Task: estimate the r²SCAN result for Y2Pt9In [P4/mmm].
Answer: electronic density of states at the Fermi level N(E_F) 0.73 per eV per atom

Task: estimate the r²SCAN result for PdAu₆Sn [P6̄m2, hexagonal].
Answer: electronic density of states at the Fermi level N(E_F) 0.31 per eV per atom

Task: estimate the r²SCAN result for Ca₃Ni₂Ge₂ [Pbcm, orthorhombic].
Answer: electronic density of states at the Fermi level N(E_F) 0.36 per eV per atom

Q: What does r2SCAN+rVV10 give for CaLa₂MgO [P4/mmm, tetragonal]?
A: The electronic density of states at the Fermi level N(E_F) is 0.78 per eV per atom.

Task: estimate the r²SCAN result for FeCo₃Pt₄ [Pmma, orthorhombic].
Answer: electronic density of states at the Fermi level N(E_F) 0.44 per eV per atom

Q: What does r²SCAN give for LaMnZr₂N₄ [Cmcm, orthorhombic]?
A: The electronic density of states at the Fermi level N(E_F) is 0.25 per eV per atom.

Task: estimate the r²SCAN result for Ba₄Cd₃Tl [I4/mmm, tetragonal].
Answer: electronic density of states at the Fermi level N(E_F) 0.74 per eV per atom

Task: estimate the r²SCAN result for La₄ScIn₃ [I4/mmm, tetragonal].
Answer: electronic density of states at the Fermi level N(E_F) 0.91 per eV per atom

Task: estimate the r²SCAN result for BaMgPdAg [R3m, rhombohedral].
Answer: electronic density of states at the Fermi level N(E_F) 0.34 per eV per atom

Q: What does r²SCAN give for Mg4Co2In5 [P2/m]?
A: The electronic density of states at the Fermi level N(E_F) is 0.41 per eV per atom.

Q: What does r²SCAN give for Zr₆PdAl [I4/mmm, tetragonal]?
A: The electronic density of states at the Fermi level N(E_F) is 0.88 per eV per atom.

Q: What does r²SCAN give for NbMnGa [Imma, orthorhombic]?
A: The electronic density of states at the Fermi level N(E_F) is 0.34 per eV per atom.

Q: What does r2SCAN+rVV10 give for CrNbS₄ [P2/m, monoclinic]?
A: The electronic density of states at the Fermi level N(E_F) is 0.12 per eV per atom.

Task: estimate the r²SCAN result for LaRu₂SiAs [I4mm, tetragonal].
Answer: electronic density of states at the Fermi level N(E_F) 0.45 per eV per atom

Task: estimate the r2SCAN+rVV10 result for Ba₂AuSe [Cmcm, orthorhombic].
Answer: electronic density of states at the Fermi level N(E_F) 0.66 per eV per atom

Q: What does r²SCAN give for Ca3YAg4 [P4/mmm]?
A: The electronic density of states at the Fermi level N(E_F) is 0.81 per eV per atom.

Task: estimate the r2SCAN+U result for Ni₃Cr₂V(PO₄)₆ [R3, rhombohedral].
Answer: electronic density of states at the Fermi level N(E_F) 0.24 per eV per atom

Q: What does r²SCAN give for Mg8RhCu2 [C2/m]?
A: The electronic density of states at the Fermi level N(E_F) is 0.34 per eV per atom.

Task: estimate the r²SCAN result for Nb₂V₄Ga₃N₃ [C2/c, monoclinic].
Answer: electronic density of states at the Fermi level N(E_F) 0.43 per eV per atom

Q: What does r²SCAN give for Ba₃Bi₂ZnO₉ [P3̄m1, trigonal]?
A: The electronic density of states at the Fermi level N(E_F) is 0.093 per eV per atom.

Q: What does r²SCAN give for ZnSc₅Se₄ [I4/m, tetragonal]?
A: The electronic density of states at the Fermi level N(E_F) is 0.33 per eV per atom.

Q: What does r²SCAN give for Zr₂Ni₂Pd₂InAl [P4̄m2, tetragonal]?
A: The electronic density of states at the Fermi level N(E_F) is 0.69 per eV per atom.

Q: What does r²SCAN give for LaCu₂Al₄Si [Pmm2, orthorhombic]?
A: The electronic density of states at the Fermi level N(E_F) is 0.21 per eV per atom.

Task: estimate the r²SCAN result for VPd₉Ga₂ [P4/mmm, tetragonal].
Answer: electronic density of states at the Fermi level N(E_F) 0.70 per eV per atom